First-principles data

Q: What does DFT (LDA) give for a two-dimensional (2D) nanosheet of molybdenum trioxide (MoO$_3$)?
A: The ionisation energy is 8.60 eV.

Task: estimate the DFT-r2SCAN result for a two-dimensional (2D) nanosheet of BiSnSbSe$_4$ (remark: doubtful).
Answer: ionisation energy 5.67 eV

Task: estimate the DFT-PBEsol result for a sheet of Mo3SSe3Te2 (-0.5% biaxial strain in its plane) (remark: doubtful).
Answer: ionisation energy 5.25 eV

Q: What does DFT-PBE give for a sheet of HfS2?
A: The ionisation energy is 6.42 eV.

Task: estimate the DFT-HSE06 result for a two-dimensional (2D) nanosheet of WTeO.
Answer: ionisation energy 4.06 eV

Task: estimate the DFT-HSE06 result for a sheet of MnBi2Te4.
Answer: ionisation energy 5.27 eV

Q: What does HSE06@PBE give for a two-dimensional (2D) nanosheet of GeBiSbS$_4$?
A: The ionisation energy is 6.26 eV.

Q: What does DFT-PBEsol give for a two-dimensional (2D) nanosheet of ScIn$_2$SbSe$_2$Te$_4$ (constrained to the Bi$_2$ScSbSe$_2$Te$_4$ lattice) (remark: doubtful)?
A: The ionisation energy is 5.47 eV.

Task: estimate the DFT-PBE result for a two-dimensional (2D) nanosheet of molybdenum trisulfide (MoS$_3$) (ε$_{xx}$ = +1.5%, other strain components zero, x ∥ shortest lattice vector) (remark: doubtful: the cells may differ in a second way, such as a distortion that only some of them made, so their differences needn't come from the stated change).
Answer: ionisation energy 6.49 eV

Task: estimate the DFT-PBEsol result for a two-dimensional (2D) nanosheet of germanium selenide (GeSe) (ε$_{xx}$ = +6%, other strain components zero, x ∥ shortest lattice vector).
Answer: ionisation energy 4.77 eV

Task: estimate the DFT-PBE result for a two-dimensional (2D) nanosheet of gallium(II) sulfide (GaS).
Answer: ionisation energy 6.22 eV

Task: estimate the SCAN result for a two-dimensional (2D) nanosheet of SnSSe (biaxially strained in plane by +1.2%) (remark: doubtful).
Answer: ionisation energy 6.50 eV

Q: What does PW91 give for a two-dimensional (2D) nanosheet of SnBrI (remark: doubtful)?
A: The ionisation energy is 5.88 eV.

Q: What does rSCAN give for a two-dimensional (2D) nanosheet of HfSeTe?
A: The ionisation energy is 5.04 eV.

Q: What does AM05 give for a two-dimensional (2D) nanosheet of BiScSe$_2$Te (remark: doubtful)?
A: The ionisation energy is 4.88 eV.

Q: What does DFT-PBE give for a two-dimensional (2D) nanosheet of ordered AlSe$_{0.5}$S$_{0.5}$?
A: The ionisation energy is 5.28 eV.